DFT results

## monoclinic In6P5As in Cm
PET-MAD-S 1.6 (machine-learned potential) results
volume: 26.2 A^3/atom

## trigonal Al5InSb6(10-10) surface in P31m, 13.1 Å film
PBE+D4 results
ionization potential: 4.88 eV

## orthorhombic Ag2CuSn(100) surface in Pmn2_1, 9.2 Å film
DFT (PBEsol) results
electron work function: 4.61 eV

## β-Ge3N4 in P63/m
SCAN results
calculated lowest direct bandgap: 2.268 eV

## Sn2GeSiO8 in C2
r2SCAN meta-GGA results
remark: doubtful: the cell and its end members may not have kept one structure
ΔH_mix relative to Ge3SiO8 (C2) and Sn3SiO8 (C2): 92.14 meV per atom

## trigonal WMoS2Te2 in P3m1, point defect Bi_W, 1 in 4
rev-vdW-DF2 results
calculated ε(lowest unoccupied) − ε(highest occupied): 0.000 eV

## monoclinic SnSi2Ge3 in Cm, point defect Ta_Sn, 1 in 5
optB88-vdW results
total magnetization of the cell: 1 μ_B
maximum local spin moment: 0.738 μ_B

## hexagonal TaSi(0001) surface in P6_3/mmc, 19.7 Å film
r2SCAN meta-GGA results
remark: doubtful
DOS near E_F (about ±0.2 eV): 0.526 states/eV per atom

## monoclinic As4S2Se2BrCl3 in Pm
DFT-LDA results
conduction-band effective mass: 0.37 m₀

## hessite (silver(I) telluride), (010) slab, 4.4 Å film
DFT (PBEsol) results
conduction band minimum below the vacuum level: 3.99 eV

## monoclinic Y3Sc2In3N8 in Pm
DFT (PBE) results
a: 6.393 Å
unit cell dimension b: 3.687 Å
c lattice constant: 11.15 Å

## rhombohedral TiNiSi4 in R-3m
PET-OMat-S (machine-learned potential) results
Voigt–Reuss–Hill shear modulus: 63.89 GPa
VRH-averaged elastic modulus E: 163.1 GPa
elastic stiffness coefficient c11: 188.5 GPa
elastic stiffness coefficient c12: 94.90 GPa
elastic stiffness coefficient c13: 72.77 GPa
elastic stiffness coefficient c33: 236.2 GPa

## marcasite-type FeP2 in Pnnm, (010) surface, 16.9 Å film
r²SCAN+rVV10 results
remark: doubtful: it includes the strain energy of another functional's geometry
E_surf: 2.11 J/m^2

## WTiTe3Se, 2D slab
MACE-MPA-0 (machine-learned potential) results
enthalpy of mixing from the two-dimensional end members WTiTe4 and WTiSe4 of the same structure type: -10.53 meV per atom

## monoclinic Ga3Al2As5 in Cm, point defect Zn_Ga (site 1 of 3), 1 in 9
r2SCAN meta-GGA results
calculated largest energy gap near the Fermi level: 1.075 eV
calculated ε(lowest unoccupied) − ε(highest occupied): 0.000 eV
experiment: Al0.40Ga0.60As (alloy, F-43m): band gap 1.92 eV (film, 296 K, band-edge photoluminescence peak energy, composition by AES)

## orthorhombic TiSe (titanium monoselenide) in Pnma, (001) slab, 6.3 Å film
DFT (PBE) results
electron work function: 3.99 eV